DFT results

Within r²SCAN+U, VOF2 (vanadium oxydifluoride) (P1, No. 1) is found to have an elastic stiffness C44 of 58.3 GPa, an elastic stiffness C55 of 62.2 GPa, an elastic stiffness C66 of 60.2 GPa, an elastic stiffness C14 of -24.0 GPa, an elastic stiffness C15 of 0.9 GPa and an elastic stiffness C16 of -2.4 GPa.